Calculated properties

1. double perovskite Ba2MgWO6 [Fm-3m]: HSEsol calculated band-gap energy 4.4 eV